At the HSE06 (partly with r2SCAN force constants) + T-matrix and Boltzmann transport level, Zn on Ga's site in beta-Ga2O3 in C2/m (tetrahedral Ga site, charge -1, no free-carrier scattering, 1e20 defects/cm³, averaged over directions) (remark: the same calculation in r2SCAN missed its lab check on dopants that give free carriers; the defect's scattering is probably a little low; probably a little high, from the phonon mesh) shows a relative reduction in κph (300 K) of 4.6 % and a defect contribution to the thermal resistivity at 300 K of 3.0 m K/kW.